r2SCAN-L predicts that CoMoAs2 (space group P63/mmc) has a ΔHf of -0.3 eV/atom.

PET-MAD-S 1.6 (machine-learned potential) gives Sr2LiAuP2 (space group Pmm2) a ΔHf of -1.1 eV/atom.

DFT (PBEsol) predicts that CoPd (space group Pmma, No. 51) (-1.5% (001) biaxial strain) has a mean atomic volume of 12 Å^3/atom.

PET-MAD-S 1.6 (machine-learned potential) gives Sr4Au4AsPBi2 (space group P3m1, No. 156) a Hill shear modulus of 24.90 GPa, a polycrystalline Young's modulus (Hill) of 64.11 GPa, a C11 of 103.5 GPa, a C12 of 53.71 GPa, a C13 of 26.80 GPa and a C33 of 59.89 GPa.

LDA+U gives MgZnNa4Si2Se8 (space group Amm2, No. 38) (at 2 gigapascals) a computed direct band gap of 1.104 eV.

HSE06 hybrid DFT predicts that trilithium arsenate (space group P-43n, No. 218) (-1.5% (001) biaxial strain) has a computed direct band gap of 6.076 eV, a median energy of optical excitations of 12.62 eV, a strain energy of 2.535 meV/atom and an average in-plane stress (tensile positive) of -2.372 GPa.

DFT (PBEsol) gives ZrFe2B4 (space group Immm) (on the lattice of TaFe2B4) a computed energy band gap of 0.0 eV.

AM05 gives Ti3Co5Al4 (space group Pmm2, No. 25) (+4.5% (010) biaxial strain) a net spin moment of 0.0 μB per atom.

PBEsol+DMFT gives PdPt2AsTe (space group P21/m, No. 11) a largest screened d-shell local moment in the paramagnetic phase of 0.015 μ_B, a largest instantaneous d-shell magnetic moment of 0.738 μ_B and a quasiparticle mass enhancement of 1.009.

HSE06 hybrid DFT gives Ca2AlCrF10 (space group P-1, No. 2) (at 3 gigapascals) a unit cell dimension a of 5.337 angstrom, a lattice parameter b of 5.433 angstrom, a lattice parameter c of 7.375 angstrom, a density ρ of 3.149 g/cm^3, an average nearest-neighbor distance of 1.882 angstrom and a minimum distance from Al to its nearest neighbors of 1.752 angstrom.

rMS-RPBEl predicts that GaAl2C (space group P63/mmc) has a ΔHf of -0.1 eV/atom.

MS2 predicts that W5Mo7 (space group P2/m, No. 10) (+1% (001) biaxial strain) (remark: doubtful) has an average DOS within approximately ±0.4 eV of the Fermi level of 0.530 states/eV per atom.

DFT (PBEsol) predicts that Cs2CaMn2Te4 (space group C2/m, No. 12) has a mean atomic volume of 35 Å^3/atom.

CHGNet 0.3.0 (machine-learned potential) predicts that 9R-barium metasilicate (+1.5% (0001) biaxial strain) has a mean atomic volume of 13 Å^3/atom.

DFT (PBEsol) predicts that Tl2GeSe3 (space group P-1, No. 2) has a ΔHf of -0.3 eV/atom.

DFT (PBEsol) gives LaCN2Cl (space group P21/m, No. 11) (-3.6% (001) biaxial strain) a low-frequency dielectric constant of 12.

PET-OMat-S (machine-learned potential) predicts that CoCu2Sn4 (space group C2/m, No. 12) has a bulk modulus B0 of 80 GPa.

rVV10 predicts that C8H4Br2O2 (space group C2/c) has a ΔHf of -0.2 eV/atom.

DFT-LDA predicts that TaPd2Ni (space group I4/mmm, No. 139) has an average DOS within approximately ±0.2 eV of the Fermi level of 0.391 states/eV per atom and a Fermi-surface average of vF of 4.654 10⁵ m/s.

DFT (PBEsol) gives zircon-type ytterbium orthoarsenate (+1.5% uniaxial deformation along [001]) (remark: doubtful) a harmonic mean of the directional hole effective masses of 2.739 m_0.

vdW-DF-cx predicts that ZrCr6Ge6 (space group P6/mmm, No. 191) (-2.25% uniaxial deformation along [0001]) has an average DOS within approximately ±0.4 eV of the Fermi level of 0.874 states/eV per atom.

DFT-LDA gives MoCo4Al5 (space group P4/mmm, No. 123) (remark: doubtful: it includes the strain energy of another functional's geometry) a ΔHf of -0.6 eV/atom.

HSE06+D3 gives C7F5N (space group Pc, No. 7) an average distance from the F site to its first coordination shell of 1.316 angstrom.

HSEsol predicts that Na2LaReN4 (space group I-4, No. 82) has a computed direct band gap of 2.822 eV.

PET-OMat-S (machine-learned potential) predicts that CaAgAuSiTe3Se (space group P1, No. 1) (remark: without LO-TO splitting) has a highest-frequency Γ mode without LO–TO splitting of 384 cm-1.

r2SCAN meta-GGA gives Ga3BN2P2 (space group P3m1) (at 9 GPa) a unit cell dimension a of 3.312 angstrom, a lattice parameter c of 11.18 angstrom, a density ρ of 4.846 g/cm^3, an average nearest-neighbor distance of 1.953 angstrom, a minimum distance from B to its nearest neighbors of 1.900 angstrom and a largest B–ligand distance in the first coordination shell of 1.966 angstrom.

HSE06 hybrid DFT predicts that GaAl4N2P3 (space group I-4m2, No. 119) has a computed energy band gap of 0.6 eV.

HSE06 hybrid DFT gives Mg3BeN2O (space group P4/mmm, No. 123) a computed direct band gap of 2.553 eV, a Hill shear modulus of 75.25 GPa, a polycrystalline Young's modulus (Hill) of 190.9 GPa, a C11 of 301.4 GPa, a C12 of 23.15 GPa and a C13 of 64.15 GPa.

PET-MAD-S 1.6 (machine-learned potential) predicts that Na4In4Po3Te (space group Cm, No. 8) (remark: without LO-TO splitting) has a highest-frequency Γ mode without LO–TO splitting of 195 cm-1.

PET-OMat-S (machine-learned potential) gives FeIn5 (space group I4/mcm, No. 140) (remark: without LO-TO splitting) a highest-frequency Γ mode without LO–TO splitting of 215 cm-1.

DFT (PBEsol) predicts that NaBaTiBiO6 (space group F-43m, No. 216) (remark: doubtful) has a harmonic mean of the directional hole effective masses of 1.284 m_0.

DFT-LDA predicts that Mg4CdS4Te (space group I4/m, No. 87) (remark: doubtful: it includes the strain energy of another functional's geometry) has a ΔHf of -1.2 eV/atom.